Calculated properties

Formula & Case & Method & Remark & Orders of magnitude in uptake-rate ratio, TiN(100) over Si$_{3}$N$_{4}$, at 150 °C & Orders of magnitude in uptake-rate ratio, TiN(100) over Si$_{3}$N$_{4}$, at 250 °C & Orders of magnitude in uptake-rate ratio, TiN(100) over Si$_{3}$N$_{4}$, at 350 °C \\
\hline
bare TiN(100) substrate compared with an amorphous Si$_{3}$N$_{4}$ substrate exposing 4.3 NH$_{2}$ and 4.3 NH sites per nm² & initial uptake of (1-ethyl-1,4-cyclohexadiene)(ethylbenzene)ruthenium after the inhibitor acetylacetone (enol) (100 Pa; a layer with a one-molecule gap in each cell wherever it stays), precursor pressure of 10 Pa & transition-state theory on optB88-vdW//r2SCAN+rVV10 (no better than guessing on published processes) & r2SCAN+rVV10 missed its lab check on sticking probabilities; first steps on ideal surfaces, not a film's selectivity; one patch of a glass that a learned potential made; the slab has a lower form; this approach missed its lab check on selectivity; uptake on Si3N4 is rough; uptake on TiN(100) is rough & 0.3 & -1.0 & -1.9 \\